Calculations on the reaction HCOOH* → COOH* + H* on Ru(0001) precovered with 1.3 cod per nm² (1.59 nm² cell, cod: 1,5-cyclooctadiene) with rev-vdW-DF2 yield a carbon-hydrogen distance in the activated complex (bond being broken) of 1.40 Å, a transition-state imaginary-mode wavenumber with immobile slab atoms, sign dropped of 475 cm-1, a net charge on the adsorbate at the saddle point (Bader partitioning) of -0.62 e and a zero-point energy correction to the forward activation energy of -0.13 eV. Calculations on the recoil ejection of GaF from the surface of initially bare amorphous InGaZnO4, then modified (O replaced by 2 F: 0.9 per nm²) (kick along the outward normal to the group GaF as a whole with ligands that it shared with its neighbours, which has 3 Ga-O, 1 Ga-F and 1 F-In bonds to the surface and whose Ga lies 1.48 Å below the highest atom, 1.16 nm² cell at 0 K, one trajectory after a recoil of 17.18 eV, the departing fragment being the kicked atoms with any ligands that hung on them, less any that have broken away) with r2SCAN molecular dynamics (remark: a learned potential made the glass) yield a height gained by the departing fragment at t = 8.75 fs of 0.53 Å, a height gained by the departing fragment at t = 18.06 fs of 1.05 Å, a height gained by the departing fragment at t = 27.95 fs of 1.56 Å, a height gained by the departing fragment at t = 39.19 fs of 2.08 Å, a height gained by the departing fragment at t = 51 fs of 2.55 Å and a height gained by the departing fragment at t = 65.31 fs of 3.02 Å. Calculations on a recoiling Al atom in cubic AlAs (F-43m) (PKA bonded to 4 As, 144-atom supercell, 0 K, recoil along [0.34 0.92 -1], 49° from the direction to a bonded neighbor, impact parameter 1.0 Å relative to the Al atom 3.9 Å ahead) with r2SCAN molecular dynamics yield a peak displacement of the struck atom (6.91 eV recoil) of 2.82 Å, a peak displacement of the struck atom (8.29 eV recoil) of 3.27 Å, a peak displacement of the struck atom (9.09 eV recoil) of 3.67 Å and a peak displacement of the struck atom (9.95 eV recoil) of 5.08 Å. Calculations on the recoil ejection of Cl from the surface of initially bare cubic TaN(100), then modified (N replaced by 3 Cl: 2.6 per nm²) (outward normal impulse on an outermost chlorine atom bound to 1 surface tantalum atom, recoil energy 4.493 eV, one trajectory in a 0.77 nm² simulation cell at 0 K) with r2SCAN molecular dynamics yield an elevation of Cl relative to its starting height at an elapsed time of 10.61 fs of 0.50 Å, an elevation of Cl relative to its starting height at an elapsed time of 23.95 fs of 1.03 Å, an elevation of Cl relative to its starting height at an elapsed time of 40.26 fs of 1.55 Å, an elevation of Cl relative to its starting height at an elapsed time of 59.91 fs of 2.05 Å and an elevation of Cl relative to its starting height at an elapsed time of 82.36 fs of 2.55 Å. With r2SCAN+rVV10, we obtain for the reaction GaCH3* → Ga* + CH3* (decomposition of an adsorbed fragment; the group's CH3 moves to a surface Ge atom that is two bonds from its site) bridging the two atoms of one dimer (Ge and Ge) on otherwise bare Ge(001)-(2×1) (2.56 nm² surface cell) (remark: not checked against measurements; the initial surface has a lower form; the surface rearranged as it relaxed) a ΔE_rxn of -0.88 eV. Calculations on gaseous Ti(C16H29Si)(C7H7) (C16H29Si has SMILES Cc1c(C(C)C)c(C(C)C)c(C)[c-]1[Si](C)(C)C, C7H7 has SMILES C1=CC=C[CH-]C=C1) (from the crystal with space group Cmce, 4 formula units per primitive cell, hypothetical packing copied from the Zr analogue) with r2SCAN on geometries relaxed in each spin yield a S = 1 state energy relative to S = 0 of 98 kJ mol⁻¹. With HSE06, we obtain for an O vacancy near the amorphous SiO2/β-Ga2O3(010) interface (0.4 Å deep in the a-SiO2 layer measured from interface 1, bonded to 2 Ga and 1 Si) (remark: one site in one model; a metastable level; not converged with the cell's size; this method missed its lab check) a Fermi-level position of the +2/+1 charge-state crossover above the β-Ga2O3 VBM of 3.75 eV, a transition level below conduction band of β-Ga2O3 (+2/+1) of 0.44 eV, a (+2/+1) charge transition level above the VBM of amorphous SiO2 of 4.28 eV, an energy from the +2/+1 transition level up to the amorphous SiO2 CBM of 3.19 eV, a Fermi-level position of the +1/0 charge-state crossover above the β-Ga2O3 VBM of 2.44 eV and a transition level below conduction band of β-Ga2O3 (+1/0) of 1.76 eV. With r2SCAN+rVV10, we obtain for a Cl atom (bonded to Si of the surface) of reacted SiH2Cl2 (split into ClH2Si (on Ge) and Cl (on Si)) on clean Si0.5Ge0.5(100)-p(2×2) with buckled dimers (at a coverage of 0.82/nm²) (remark: one random arrangement of the alloy; other products may be lower) a Cl(adsorbate)-Si(surface) bond distance of 2.09 Å and a vertical distance above the highest heavy atom of the adsorbate-free surface of 1.5 Å. Calculations on an In dangling bond (backed by two P and one O) with added H near the interface of Al2O3 on In-terminated InP(001) (0.3 Å into the InP from interface 2, the lower cation-terminated (001) face of InP against Al2O3) with HISS (remark: one site in one model; a lower structure may be missing; a form with H as a separate proton is probably lower; not checked against measurements) yield a binding energy with respect to atomic H (positive = exothermic binding), q = 0 → 0 of 2.77 eV. Calculations on a Si vacancy near the interface of HfO2/SiO2 on Si (110) (2.7 Å into the Si from interface 4, the lower (110) face of Si against SiO2, at a site bonded to 4 Si) with TASK (remark: one site in one model; one charge is only metastable; a nearby site is lower; a lower state of another sort isn't counted; not converged with the cell's size; the same calculation in HSE06 missed its lab check) yield a defect level (+2/+1) above E_V of silicon of -0.31 eV and a defect level (+1/0) above E_V of silicon of -0.10 eV. Calculations on a Sn atom (in C3H9O3Sn; bonded to 3 O, and to 2 O of the surface) of the adsorbed product of the step O-H* + Sn(OMe)4 → O-Sn(OMe)3* + MeOH on hydroxylated (0001) surface of wurtzite ZnO with 5.6 bridging OH groups per nm² (at a coverage of 0.92/nm²) with r2SCAN on r2SCAN+rVV10 geometries (remark: the slab has an unscreened polarization field; the product may have lower forms) yield a ground-state Bader charge of Sn of 2.44 e, a Sn Bader charge (core-hole state, incl. hole charge) of 2.71 e and a number of electrons gained by the adsorbate on core-hole formation from Bader analysis, which overestimates the charge transfer of 0.38. With PBEsol ΔSCF on r2SCAN+rVV10 geometries, we obtain for a C atom (bonded to 3 H and Pt; C-Pt 2.07 Å) of intact adsorbed Pt(MeCp)Me3 on pristine GaN(10-10) (at a coverage of 1.01/nm²) (remark: not checked against measurements; partly dissociated, with a bond stretched by over 18%; at best metastable, as a reacted form is lower) a core-level C 1s binding-energy shift (relative to C bonded to 3 H and Pt in gaseous Pt(MeCp)Me3) of -0.03 eV.